Calculated properties

TaNbBi2P2 [Pm]
functional: mBEEF
remark: doubtful: it includes the strain energy of another functional's geometry
formation enthalpy: -0.08 eV per atom

MgCdZn4Te6 [P3m1, trigonal]
functional: DFT (PBEsol)
formation enthalpy: -0.44 eV per atom

TiMnFe4 [F-43m, cubic]
functional: rSCAN
remark: doubtful: it includes the strain energy of another functional's geometry
formation enthalpy: -0.13 eV per atom

CdHfF6 [R-3, rhombohedral]
functional: RPA@r2SCAN
remark: doubtful: it includes the strain energy of another functional's geometry
formation enthalpy: -3.34 eV per atom

W2Se [C2/m, monoclinic]
functional: PET-OMat-S (machine-learned potential)
formation enthalpy: 0.11 eV per atom

C5H3Br2N [Fmm2, orthorhombic]
functional: BEEF-vdW
formation enthalpy: -0.04 eV per atom

Ti6ZnBi2 [P-62m, hexagonal]
functional: AM05
remark: doubtful: it includes the strain energy of another functional's geometry
formation enthalpy: -0.18 eV per atom

Mg2CdSe2Te [Cmc21]
functional: r2SCAN meta-GGA
formation enthalpy: -1.12 eV per atom

Ag8CuSb3 [P3m1, trigonal]
functional: DFT (PBEsol)
formation enthalpy: 0.17 eV per atom

YRu3AlSn [P63/mmc]
functional: DFT-LDA
formation enthalpy: -0.17 eV per atom

Ba2Mg4Ni2ZnCd [P4mm, tetragonal]
functional: r2SCAN+rVV10
formation enthalpy: -0.03 eV per atom

Mg2ZnGe2O7 [P-421m, tetragonal]
functional: MS2
remark: doubtful: it includes the strain energy of another functional's geometry
formation enthalpy: -1.89 eV per atom

W3Si5C8 [P3m1, trigonal]
functional: vdW-DF2
remark: doubtful: it includes the strain energy of another functional's geometry
formation enthalpy: 0.15 eV per atom

CuGeOS [P4/nmm, tetragonal]
functional: HSE06 hybrid DFT
remark: doubtful: it includes the strain energy of another functional's geometry
formation enthalpy: -0.42 eV per atom

Sn3Ge3Se5Te [P4mm, tetragonal]
functional: DFT (PBEsol)
formation enthalpy: -0.29 eV per atom

SbGaCl6 [R-3, rhombohedral]
functional: r2SCAN meta-GGA
formation enthalpy: -1.04 eV per atom

HfTi2Si3 [P-1, triclinic]
functional: HSE06 hybrid DFT
remark: doubtful: it includes the strain energy of another functional's geometry
formation enthalpy: -0.82 eV per atom

GaBr2I [P63/mmc, hexagonal]
functional: WC
remark: doubtful: it includes the strain energy of another functional's geometry
formation enthalpy: -0.41 eV per atom

Mg3PtAg2 [P4/mmm, tetragonal]
functional: SevenNet-0 (machine-learned potential)
formation enthalpy: -0.45 eV per atom

TiZrS2Se2 [P-3m1]
functional: rev-vdW-DF2
formation enthalpy: -1.40 eV per atom

CaCdPH [P63mc, hexagonal]
functional: WC
remark: doubtful: it includes the strain energy of another functional's geometry
formation enthalpy: -0.65 eV per atom

Ca3CePd4 [P4/mmm, tetragonal]
functional: SOGGA
formation enthalpy: -0.54 eV per atom

Ti2IrPtCu2Al2 [P-4m2, tetragonal]
functional: r2SCAN meta-GGA
formation enthalpy: -0.77 eV per atom

Sc3Pt [Cmcm, orthorhombic]
functional: DFT (PBEsol)
formation enthalpy: -0.66 eV per atom